DFT results

MoTcC2 (R-3m); DFT (r2SCAN); ΔE_f: 0.1 eV atom⁻¹
FrRbKAs (F-43m); DFT (r2SCAN); ΔE_f: -0.4 eV atom⁻¹
K2ReCl2F4 (C2/m); DFT (r2SCAN); ΔE_f: -2.3 eV atom⁻¹
NiAuTe (P4/nmm); r2SCAN+rVV10; ΔE_f: 0.1 eV atom⁻¹
NiPd2O5 (P-1); r2SCAN+U; ΔE_f: -0.7 eV atom⁻¹
VMo3N4 (P-6m2); DFT (r2SCAN); ΔE_f: -0.7 eV atom⁻¹
MnFe2 (Fd-3m); DFT (r2SCAN); ΔE_f: 0.1 eV atom⁻¹
ScZrS2 (P6_3/mmc); r2SCAN+rVV10; ΔE_f: -2.0 eV atom⁻¹
Ir4Si3 (Pnma); DFT (r2SCAN); ΔE_f: -0.5 eV atom⁻¹
CuNiCoFeO4 (P2_1/m); r2SCAN+U; ΔE_f: -1.2 eV atom⁻¹
Fe2PdSi2 (C2/m); DFT (r2SCAN); ΔE_f: -0.1 eV atom⁻¹
Co4CuC4 (P-3m1); DFT (r2SCAN); ΔE_f: 0.5 eV atom⁻¹
MgAl3GeN5 (P2_1); DFT (r2SCAN); ΔE_f: -1.3 eV atom⁻¹
OII-HfO2; r2SCAN+rVV10; ΔE_f: -3.8 eV atom⁻¹ [experiment: HfO2 (monoclinic, P21/c): formation enthalpy -1113 kJ/mol (298 K)]
LiSiBO4 (Pc); DFT (r2SCAN); ΔE_f: -2.8 eV atom⁻¹
ScZr3N5 (R3), no spin; DFT (r2SCAN); ΔE_f: -1.7 eV atom⁻¹
Ca2ZrO3 (P6_3/mmc); DFT (r2SCAN); ΔE_f: -3.0 eV atom⁻¹
Cu4Si (I4/m); DFT (r2SCAN); ΔE_f: 0.0 eV atom⁻¹
AuScTe3 (Pnma); r2SCAN+rVV10; ΔE_f: -0.6 eV atom⁻¹
Ir2VO7 (P2_1/c); r2SCAN+rVV10; ΔE_f: -1.4 eV atom⁻¹
BaTi2Se5 (R3m); DFT (r2SCAN); ΔE_f: -1.6 eV atom⁻¹
Mn2Fe4O9 (C2/c); r2SCAN+U; ΔE_f: -1.8 eV atom⁻¹
Mg3ScAlN4 (Pnnm); DFT (r2SCAN); ΔE_f: -1.1 eV atom⁻¹
W2MoN3 (P-62m); DFT (r2SCAN); ΔE_f: -0.3 eV atom⁻¹
FeSc2RuTe6 (Pm); r2SCAN+rVV10; ΔE_f: -0.8 eV atom⁻¹
Ba2CaMnSe4 (P2_1/m); DFT (r2SCAN); ΔE_f: -1.9 eV atom⁻¹
Sc2V3O6 (Pnma); r2SCAN+U; ΔE_f: -2.9 eV atom⁻¹
SrNbVO6 (P2_1/c); DFT (r2SCAN); ΔE_f: -3.0 eV atom⁻¹
BiGa3O6 (C2/c); DFT (r2SCAN); ΔE_f: -1.9 eV atom⁻¹
Co2BPSe6 (P21/c); r2SCAN+rVV10; ΔE_f: -0.3 eV atom⁻¹
PbBiOF3 (P4/nmm); DFT (r2SCAN); ΔE_f: -2.2 eV atom⁻¹
Co2TiIn (P6_3/mmc); DFT (r2SCAN); ΔE_f: -0.1 eV atom⁻¹